## K4CdP2 (#166)
GGA-PBEsol results
formation energy: -0.33 eV/atom